monoclinic Ga<sub>2</sub>Al<sub>2</sub>TeSe<sub>5</sub> in Cm by r2SCAN+D4 (remark: doubtful: it includes the strain energy of another functional's geometry) -> energy of formation -0.74 eV/atom
Mn3Mg2STe4 in R3m by PBEsol (remark: not the ground state) -> energy of formation -0.31 eV/atom
tetragonal Ag<sub>2</sub>InBSe<sub>4</sub> in I-4 by PBEsol -> energy of formation -0.21 eV/atom
Y2ScInN4 in P4/mmm by r2SCAN -> energy of formation -1.48 eV/atom
trigonal In<sub>3</sub>Ga<sub>2</sub>AlSb<sub>6</sub> in P3m1 by PBEsol -> energy of formation -0.07 eV/atom
Au2Zn in I4/mmm by HSE06 -> energy of formation -0.19 eV/atom
tetragonal RhCoPd<sub>2</sub>As<sub>2</sub> in P-4m2 by AM05 (remark: doubtful: it includes the strain energy of another functional's geometry) -> energy of formation -0.42 eV/atom
rhombohedral SrHfO<sub>3</sub> in R-3c by LDA (remark: doubtful: it includes the strain energy of another functional's geometry) -> energy of formation -3.79 eV/atom; vs experiment: SrHfO3 (monoclinic): formation enthalpy = -1827 kJ/mol
tetragonal Sc<sub>3</sub>CoNi<sub>2</sub> in P4/mmm by r2SCAN (remark: doubtful) -> energy of formation -0.44 eV/atom
InGa3P2Sb2 in P3m1 by WC (remark: doubtful: it includes the strain energy of another functional's geometry) -> energy of formation -0.16 eV/atom
tetragonal K<sub>4</sub>OI<sub>2</sub> in I4/mmm by PBEsol -> energy of formation -1.43 eV/atom
tetragonal PbHg<sub>2</sub>ZnTe<sub>4</sub> in P-4m2 by LDA -> energy of formation -0.14 eV/atom